Simulation summary

slab of hexagonal wurtzite Ga0.67Sc0.33N(0001) in contact on both sides with the (0001) surface of short-circuited hafnium electrodes, 8 cation planes thick, ordered alloy with zigzag chains of the rarer cation, hcp Hf strained to fit the film, single domain, at the interface that the polarization points toward; r2SCAN+rVV10 (remark: not checked against measurements; an interface reacted; the film reconstructed here); surface density of contacts between the film's N and the electrode's Hf 42.3 per nm²; min. contact length (film N to electrode Hf) 2.05 angstrom; average N(film)–Hf(electrode) contact distance 2.10 angstrom; surface density of contacts between the film's Ga and the electrode's Hf 28.2 per nm²; min. contact length (film Ga to electrode Hf) 2.83 angstrom; average Ga(film)–Hf(electrode) contact distance 3.10 angstrom